the reaction IrH(PF3)4(g) + 23/2 H2O(g) → Ir(s) + 23/4 O2(g) + 4 PH3(g) + 12 HF(g) | rev-vdW-DF2 (remark: this method missed its lab check, putting depositions too far uphill) | ZPE-uncorrected reaction energy (electronic energies only) 35.49 eV | ΔG at 200 °C with each gas at 1 bar 27.60 eV | ΔG at 300 °C with each gas at 1 bar 26.26 eV | ΔG at 400 °C with each gas at 1 bar 24.91 eV
S_Ge in free-standing puckered monolayer GeS | dielectric-dependent range-separated hybrid r2SCAN (remark: the same atoms are lower as another defect; an unsure charge correction; such values missed their lab check) | ε(0/2-) − E_v 2.16 eV | E_c − ε(0/2-) 1.30 eV | ε(0/-2) − E_vac -3.98 eV
amorphous phase of InGaZnO4 (270 K/ps quench), Zn atom (bonded to 3 O; to 4 O without the defect; 3.02 Å from the defect) at an O vacancy (charge +2; the missing O was bonded to 1 In, 1 Ga and 2 Zn; nearest metals In at 2.4 Å, Zn at 2.4 Å, Ga at 2.6 Å, Zn at 3.0 Å and Zn at 3.2 Å) | r2SCAN (remark: not checked against measurements; a learned potential made the glass; without the cell's charged background, about 0.2 eV higher per unit of positive charge; with the core hole its sign may differ) | initial-state ΔBE(Zn 1s) vs. the Zn mean in the defect-free film 0.83 eV | initial-state Zn 1s core-level shift (CLS) from the same atom's binding energy in the pristine structure 0.01 eV
Si4O5N2/Si(001), Si atom (bonded to 1 O at 1.60 Å and 3 N at 1.69 to 1.89 Å; 0.0 Å from the defect's centre; 1.4 Å into the amorphous Si4O5N2 from the interface) at a Si dangling bond (backed by two N and one O) (charge +1; 1.4 Å into the amorphous Si4O5N2 from the interface) in a stack | r2SCAN ΔSCF on HSE06 geometries (remark: atoms' shifts narrowly missed their lab check; one small model of the interface; the frozen core made Si's shifts 12% too large in test molecules) | Si 2p CLS vs. the same atom with the defect absent 1.41 eV
Li2AgAl (space group F-43m) | RPBE (remark: not checked against measurements) | squared intraband plasma frequency in energy units, ħ²ω_p² 54.4 eV²
amorphous SiO2 with 4.1 OH per nm², reaction O-H* + RuO4 → O-RuO3(OH)* at a full inhibitor layer of 1,2,4-triazole (bound by triazole + OH* → C2H2N3* + H2O; 3.4 per nm²), 1.45 nm² cell, gas at 10 Pa | transition-state theory on r2SCAN+rVV10 (remark: not checked against measurements; an unconfirmed saddle; one patch of a glass that a learned potential made; the slab has a lower form; with estimated vibrations) | base-10 logarithm of the Arrhenius A factor for reaction from the adsorbed precursor state in s⁻¹ at 250 °C 11.2 | log10(k/s⁻¹) from the adsorbed state at 250 °C -4.1
[Hg(NH3)(H2O)5]²⁺ = [Hg(NH3)(OH)(H2O)2]⁺ + 2 H2O + H⁺ (aqueous) | ωB97M-V/C-PCM//B3LYP-D4 with no outer waters and a literature proton hydration energy (remark: the same calculation in ωB97M-V/SMD missed its lab check) | −log₁₀ K_a (T = 25 °C) -4.2
an isolated pair of neutral F and Br atoms, lowest electronic state found | scalar-relativistic r2SCAN | energy of the HOMO with the atoms 1 Å apart -5.16 eV | energy of the HOMO with the atoms 1.1 Å apart -5.47 eV | energy of the HOMO with the atoms 1.2 Å apart -5.83 eV | energy of the HOMO with the atoms 1.3 Å apart -6.23 eV | energy of the HOMO with the atoms 1.4 Å apart -6.61 eV | energy of the HOMO with the atoms 1.5 Å apart -6.97 eV
SrTiO3 (perovskite, 4 f.u. cell, 1 La in place of Sr, 1 Al in place of Ti), lowest arrangement found, (001) film clamped to the lattice of LaNiO3, space group P2, pseudocubic axes a ≤ b | LDA (remark: not checked against measurements; for one orientation of the dopants) | length of lattice vector a 3.759 angstrom | b-axis length 3.759 angstrom | lattice parameter c 3.898 angstrom | V_cell/Z 55.07 Å3 | average cation–anion–cation bond angle between linked octahedra 170.0 °
PdBe12 (space group I4/mmm, No. 139), r2SCAN-optimized geometry | LAK + Boltzmann transport with a constant mean free path (remark: the same calculation in r2SCAN missed its lab check; a component's sign depends on the scattering that is assumed) | normal Hall coefficient at 295 K (low field along a, negative for n-type conduction) 3.91 ×10⁻¹⁰ m³/C | 295 K low-field ordinary Hall coefficient (B along c, electrons negative, holes positive) -0.884 ×10⁻¹⁰ m³/C | orientationally averaged weak-field ordinary Hall coefficient at 295 K 2.31 ×10⁻¹⁰ m³/C
polar orthorhombic (Pca21) ZrO2 with Ge on 6.25% of the cation sites, (111) film at 0% biaxial strain, one quasi-random Zr30Ge2O64 cell, lowest unconstrained path found for polarization reversal in 32 formula units | r2SCAN (remark: not checked against measurements; the path passes a structure below both polar states) | energy barrier for polarization reversal 5.9 meV per formula unit
glassy Ti35Al15N50, non-spin-polarized DFT, bonding tolerance of 0.45 Å on the covalent radii sum | r2SCAN (remark: a learned potential made the glass) | average number of Al neighbors around Al 0.70 | partial coordination number of N around Al 3.93 | partial coordination number of Ti around Al 4.00 | partial coordination number of Al around N 1.18 | partial coordination number of Ti around N 3.52 | partial coordination number of Al around Ti 1.71
Ru(dmpd)2 adsorbed on Ru(10-11), dmpd: 2,4-dimethylpentadienyl | detailed balance with unit sticking on r2SCAN+rVV10//rev-vdW-DF2 (remark: the same calculation in rev-vdW-DF2 missed its lab check on binding energies) | log10(k_d/s⁻¹) for desorption at 200 °C -1.4 | log10(k_d/s⁻¹) for desorption at 300 °C 1.9 | log10(k_d/s⁻¹) for desorption at 400 °C 4.1
gas-phase dissociation InH(NEtMe) → InH + NEtMe | CCSD(T)//ωB97X-D3(BJ) (remark: not checked against measurements) | dissociation energy at 0 K 1.11 eV
an adlayer of OH on Si-terminated ZrSi2(021) (axes c < a < b), 0.92 nm² cell | rev-vdW-DF2 (remark: not checked against measurements; the surface itself rearranges) | adsorbate formation energy averaged over the layer, 8.7 nm⁻², with chemical potentials set by H2O(g) and H2(g) -1.19 eV
gas-phase reaction SbH2(iPr) → SbH2 + iPr | PBE0-D3(BJ) | BDE at 298 K 203.8 kJ/mol | reaction entropy change at 298 K, 1 bar 172 J/(mol K)